When the (100) surface of orthorhombic strontium oxide SrO3 (Aea2, orthorhombic) (t_film = 14.7 Å) is calculated with r2SCAN+D3(BJ), the surface energy is 0.66 J/m2.